DFT results

GGA-PBEsol run on MgNbCo2 [No. 225] finished: magnetic moment per atom = 0.25 Bohr magnetons per atom
r2SCAN+rVV10 run on Ge2PtSe2Te2 [No. 12], two-dimensional structure, 1 ML finished: ionization potential = 5.67 eV
GGA-PBEsol run on BaZrN2, (100) surface slab, about 10 Å thick, with calcium in place of the outermost barium finished: ionization potential = 3.15 eV
r²SCAN run on Ca2MgAu4Ga3 [No. 115] finished: electronic density of states near the Fermi level (within about 0.4 eV) = 0.423 states/eV per atom